Calculations on a 4-atom Ta cluster on bare Si(100), with buckled dimers (p(2×2)) (lowest form found, unreacted with the surface) with DFT (PBEsol) (remark: the same calculation in r2SCAN+rVV10 missed its lab check; may include a change of the surface itself; an atom lies within the surface; the flat form isn't level) yield a −E$_{form}$ per atom of the adsorbed cluster, relative to isolated adatoms (positive = stable) of 0.35 eV.
With DFT (PBEsol), we obtain for adsorbed Ag cluster of size n = 6 on Mo(110) (lowest-energy geometry found, no chemical reaction with the support) (remark: the same calculation in r2SCAN+rVV10 missed its lab check) a −E$_{form}$ per atom of the adsorbed cluster, relative to isolated adatoms (positive = stable) of 0.20 eV, a single-atom removal energy, referenced to an isolated adatom on the surface of 0.30 eV, an energy per metal atom referenced to the bulk phase of the metal of -0.16 eV, an energy released per atom on forming the adsorbed cluster from free gas-phase atoms (positive if exothermic) of 3.25 eV, an energy required to break up into separate 4- and 2-atom clusters on the surface of 0.46 eV and an energy required to break up into separate 3- and 3-atom clusters on the surface of 0.49 eV.
With HSE06+D3(BJ)//r2SCAN+rVV10, we obtain for a 4-atom Ag cluster on bare InP(110) (lowest form found, unreacted with the surface) (remark: the same calculation in r2SCAN+rVV10 missed its lab check; an atom lies within the surface) a −E$_{form}$ per atom of the adsorbed cluster, relative to isolated adatoms (positive = stable) of 0.59 eV, an energy released per atom on forming the adsorbed cluster from free gas-phase atoms (positive if exothermic) of 2.37 eV and an energy required to break up into separate 2- and 2-atom clusters on the surface of 0.07 eV.
Calculations on 5-atom molybdenum cluster on an unsupported MoS$_{2}$ monolayer with one out of 16 upper-layer S atoms missing (lowest-energy geometry found, no chemical reaction with the support) with r2SCAN+rVV10 (remark: this method missed its lab check; each separated part has a vacancy of its own) yield a −E$_{form}$ per atom of the adsorbed cluster, relative to isolated adatoms (positive = stable) of 0.09 eV.